LaNb3O8 in #38 was studied in r2SCAN, where its magnetic moment equals 0.0 μB/atom.